Within rev-vdW-DF2, the surface reaction NH3_ads → NH2_ads + H_ads on Rh(111) with 7.0 × 10¹⁴ cm⁻² of preadsorbed Cl (1.01 nm² cell) is found to have a breaking N-H bond distance at the TS of 1.50 angstrom, a rigid-slab imaginary frequency at the first-order saddle point, given as a positive number of 1032 cm^-1, a Bader charge on the adsorbate in the transition state (net) of 0.08 e and a ZPE(TS) − ZPE(reactant state) of -0.19 eV.
Within r²SCAN+rVV10, Pt_4 on clean Ti-terminated TiN(111) (unreacted with the surface) (remark: this method missed its lab check; a larger cell may hold a lower, longer shape; the slab's magnetism may be an artefact) is found to have an energy of the heaped or upright form less the flat-lying form of 3.02 eV.
Within PBE0-D3(BJ)/SMD//B3LYP-D4 with no outer waters, the aqueous conversion of [MoO3Cl2(H2O)]²⁻ (distorted octahedral, singlet) to [MoO2Cl2(OH)2]²⁻ (octahedral, singlet) (balanced by liquid water) (remark: not checked against measurements) is found to have a ΔG°(25 °C) of -1.0 kJ/mol.
Within HSE06 on r²SCAN geometries, a Ga atom (with a share of the trapped electrons; neighbours O at 1.88, 1.94, 2.04 and 2.07 Å; nearest metal Ga at 2.60 Å; 1.63 Å from the defect) at an O vacancy (charge 0; the missing O was bonded to 3 Ga; nearest metals Ga at 1.4 Å, Ga at 1.6 Å, Ga at 2.1 Å, Ga at 3.0 Å and Ga at 3.4 Å) in Ga2O3 in the amorphous state (remark: such values missed their lab check; a learned potential made the glass) is found to have a C_Q (e²qQ/h) of ⁷¹Ga of -22.0 MHz and an EFG asymmetry parameter η of 0.15.
A Zn atom (neighbours O at 1.90, 1.96 and 2.00 Å; H at 1.64 Å; nearest metal Zn at 2.70 Å; 1.64 Å from the defect) at an O vacancy holding one H (charge -1; as H on metal; the missing O was bonded to 1 In, 1 Ga and 2 Zn; nearest metals In at 1.7 Å, In at 2.1 Å, Zn at 2.2 Å, Ga at 2.7 Å and Zn at 3.2 Å) in amorphous oxide with a metal composition of In:Ga:Zn = 1:1:2 was studied in LAK on r²SCAN geometries (remark: such values missed their lab check; a learned potential made the glass; metals trap two of the electrons, and in HSE06 such forms are almost never as stable as charge +1; includes a lasting rearrangement of the glass), where its ⁶⁷Zn quadrupolar coupling constant C_Q equals -17.3 MHz and its EFG asymmetry parameter η equals 0.86.
Within r²SCAN, an O atom (bonded to 3 In; 3.71 Å from the defect) at interstitial H (charge +1; as a hydroxyl; nearest metals In at 2.6 Å, Zn at 2.6 Å, In at 2.7 Å, In at 3.1 Å and In at 3.2 Å) in amorphous In-Zn-O with In:Zn = 2:1 (remark: not checked against measurements; a learned potential made the glass; includes a lasting rearrangement of the glass; without the cell's charged background, about 0.2 eV higher per unit of positive charge; with the core hole its sign may differ) is found to have an initial-state ΔBE(O 1s) vs. the O mean in the defect-free film of -0.20 eV and an initial-state O 1s core-level shift (CLS) from the same atom's binding energy in the pristine structure of 0.22 eV.
a 5-layer stack of WS2 in AbA BcB CbC AcA CaC stacking (sites lettered from the bottom, anions in capitals) was studied in optB86b-vdW (remark: not checked against measurements), where its lattice constant set equal to that of the freestanding monolayer equals 3.168 angstrom, its binding energy per pair of adjacent layers equals 25.26 meV Å⁻², its electrostatic potential step Δφ across the slab (vacuum above minus below) equals 0.1 mV and its P_2D (out of plane, positive upward) equals 0.001 pC/m.
The etch step *AuBr + *Br → AuBr2(g) (the Au is an adatom, and takes Br from the terrace) on Au(111) with 3.4 Br per nm² on its terrace (1.16 nm² cell) was studied in r²SCAN+rVV10 (remark: the open-shell product is less sure), where its zero-point correction to the reaction energy to the separated products equals -0.01 eV.